gaseous ReCl3, name: rhenium trichloride by r²SCAN-D4//ωB97X-D3(BJ) (remark: not checked against measurements) => vertical ionization potential 8.66 eV, adiabatic ionisation energy 8.04 eV, vertical electron affinity 2.35 eV
gaseous IrO2(OH), name: hydroxodioxoiridium by ωB97M-V//ωB97X-D3(BJ) (remark: not checked against measurements; the double hybrid and the other functionals disagree) => vertical ionization potential 10.77 eV, adiabatic ionisation energy 10.35 eV
gaseous HOCl, name: hypochlorous acid by PBE0-D3(BJ)//ωB97X-D3(BJ) (remark: not checked against measurements) => vertical ionization potential 11.11 eV, adiabatic ionisation energy 10.88 eV, AEA to a weakly bound anionic complex of fragments 2.01 eV, anion VDE (anion is a weakly bound complex of fragments) 4.38 eV
gaseous RhF6, name: rhodium hexafluoride by PBE0-D3(BJ)//ωB97X-D3(BJ) (remark: not checked against measurements) => vertical ionization potential 14.20 eV, adiabatic ionization energy (cation is a weakly bound complex of fragments) 13.95 eV, vertical electron affinity 6.18 eV, EA_adiab 6.40 eV, vertical electron detachment energy of the anion 6.59 eV
gaseous SiHF, name: fluorosilylene by CCSD(T)//ωB97X-D3(BJ) => vertical ionization potential 9.76 eV, adiabatic ionisation energy 9.49 eV, EA_adiab 0.68 eV
gaseous Ga(OiPr), name: isopropoxogallium by ωB97M-V//ωB97X-D3(BJ) (remark: not checked against measurements) => vertical ionization potential 9.10 eV, adiabatic ionisation energy 8.85 eV
gaseous Co(SiCl3), name: (trichlorosilyl)cobalt by ωB97M-V//ωB97X-D3(BJ) (remark: not checked against measurements) => vertical ionization potential 8.54 eV
gaseous TaCl5(NMe3), name: pentachloro(trimethylamine)tantalum by ωB97M-V//ωB97X-D3(BJ) (remark: not checked against measurements) => vertical ionization potential 10.55 eV, adiabatic ionization energy (cation is a weakly bound complex of fragments) 8.44 eV, vertical electron affinity 2.13 eV, EA_adiab 2.47 eV, vertical electron detachment energy of the anion 2.73 eV
gaseous TiI3, name: titanium triiodide by B2GP-PLYP-D3(BJ)//ωB97X-D3(BJ) => vertical ionization potential 7.67 eV
gaseous 4-NCC6H4NH2, name: 4-aminobenzonitrile by CCSD(T)//ωB97X-D3(BJ) => vertical ionization potential 8.48 eV, adiabatic ionisation energy 8.23 eV
gaseous AlH(NiPr2), name: (diisopropylamido)hydridoaluminium by r²SCAN-D4//ωB97X-D3(BJ) (remark: not checked against measurements) => vertical ionization potential 7.23 eV, adiabatic ionisation energy 5.93 eV, vertical electron affinity 0.48 eV, EA_adiab 0.98 eV, vertical electron detachment energy of the anion 1.25 eV
gaseous InHEt, name: ethylhydridoindium by ωB97M-V//ωB97X-D3(BJ) (remark: not checked against measurements) => vertical ionization potential 7.04 eV, adiabatic ionisation energy 6.12 eV, vertical electron affinity 0.85 eV, EA_adiab 1.29 eV, vertical electron detachment energy of the anion 1.55 eV